Calculated properties

| Formula | Space group | System | Theory | Isotropic ¹⁷O hyperfine coupling a [MHz] | Axial ¹⁷O hyperfine coupling b (A∥ = a + 2b) [MHz] | Quadrupole coupling eQVzz/h of ¹⁷O [MHz] | Field-gradient asymmetry η | Net spin on the atom (in its Voronoi cell) [electrons] | Net s spin on the atom (in its PAW sphere) [electrons] |
|---|---|---|---|---|---|---|---|---|---|
| rutile TiO2 | P42/mnm | Cr on Ti's site, charge 0, spin 1, about C2 symmetry, nucleus: O with 1 Cr at 1.76 Å and 2 Ti at 2.09 Å, 1.76 Å from the atom with the most spin | HSE06 | 9.20 | 10.2 | 2.68 | 0.51 | -0.102 | -0.003 |
| monoclinic ZrO2 | P21/c | Cr on Zr's site, charge 0, spin 1, about C1 symmetry, nucleus: O with 1 Cr at 2.02 Å and 3 Zr at 2.19 to 2.30 Å, 2.02 Å from the atom with the most spin | HSE06 | 1.83 | 2.45 | -2.19 | 0.45 | -0.015 | -0.001 |